Computed values

crystal, symmetry, system, functional, remark, result
thortveitite-type Ca2As2O7, C2/m, "H substituting for O (site 1 of 3), 1 in 21", rMS-RPBEl, -, net spin magnetization integrated over the cell 1 μB; max. atomic spin moment m_s 0.154 μB
TiV3O8, P1, "aluminum replacing vanadium (site 1 of 3), sublattice concentration 1/9", r²SCAN, -, net spin magnetization integrated over the cell 7 μB; max. atomic spin moment m_s 1.097 μB
1T-HfS2, P-3m1, "rhenium replacing hafnium, sublattice concentration 1/9", r²SCAN, -, net spin magnetization integrated over the cell 3 μB; max. atomic spin moment m_s 1.895 μB
Ba5Nb4O15, P-3m1, "Na substituting for Ba (site 3 of 3), 1 in 5", r2SCAN+D3(BJ)-ATM, -, net spin magnetization integrated over the cell 0.997 μB; max. atomic spin moment m_s 0.168 μB
wolframite-type MgWO4, -, "hafnium replacing tungsten, sublattice concentration 1/8", r²SCAN, -, net spin magnetization integrated over the cell 2 μB; max. atomic spin moment m_s 0.732 μB
SrIrZnO5, C2/c, "neutral Sr-on-Zn antisite, 32-atom cell", HSEsol, -, net spin magnetization integrated over the cell 12 μB; max. atomic spin moment m_s 1.323 μB
GeHfO3, R3m, "silver replacing germanium, sublattice concentration 1/7", r2SCAN+D3(BJ)-ATM, -, net spin magnetization integrated over the cell 1 μB; max. atomic spin moment m_s 0.054 μB
2H-AgNiO2, P63/mmc, "Cd substituting for Ag, 1 in 8", HSE12, -, net spin magnetization integrated over the cell 9 μB; max. atomic spin moment m_s 1.433 μB
Ba3GeO5, P-43m, "aluminum replacing germanium, sublattice concentration 1/4", GGA-PBEsol, -, net spin magnetization integrated over the cell 1 μB; max. atomic spin moment m_s 0.231 μB
Ag2PbMnCl6, R-3, "neutral Cl interstitial, 30-atom cell", GGA-PBEsol, -, net spin magnetization integrated over the cell 14 μB; max. atomic spin moment m_s 4.389 μB
BaZrSiO5, C2/c, "neutral H interstitial, 32-atom cell", PBEsol+SOC, -, net spin magnetization integrated over the cell 1 μB; magnitude of the largest atomic orbital magnetic moment 0.000 μB
Ba2OsHO6, Cm, "potassium replacing barium, sublattice concentration 1/10", r2SCAN+D3(BJ), not the ground state, net spin magnetization integrated over the cell 4 μB; max. atomic spin moment m_s 0.410 μB